DFT results

Calculations on Cs₂TlCrF₆ (Fm3̄m, cubic) with r2SCAN yield a density of 5.49 g/cm³, an energy relative to competing phases of -28 meV atom⁻¹ and an E_coh of 4.14 eV/atom.
With PBE, we obtain for PbGeF₆ (R3̄m, rhombohedral) a density of 6.01 g/cm³, an energy relative to competing phases of -74 meV atom⁻¹ and an E_coh of 4.13 eV/atom.
With r2SCAN, we obtain for LuMgGaO₄ (R3m, rhombohedral) a mean atomic volume of 11.9 Å^3/atom.
With r2SCAN, we obtain for ZrCo₂Ge₂ (I4/mmm, tetragonal) a mean atomic volume of 14.4 Å^3/atom.